First-principles data

According to r2SCAN, Si: silicon with 1 N and 1 H added, and 3 Si removed, in charge state −2, structure b8916f has an energy change from the start of -2.07 eV.